Simulation summary

SrTlSCl [R3m, no. 160] by DFT (PBEsol) -> long-wavelength refractive index (mean over directions) 2.150